Q: What does r2SCAN+rVV10 give for Cd2ZnS3 (space group Imm2)?
A: The G is 21 GPa and the elastic modulus (E) is 57 GPa.